Within LDA (VWN), ordered SrTe₀.₇₅Se₀.₂₅ [Pm-3m] (remark: doubtful: it includes the strain energy of another functional's geometry) is found to have a formation energy referenced to the Fm-3m phases of SrSe and SrTe of 29.51 meV per atom.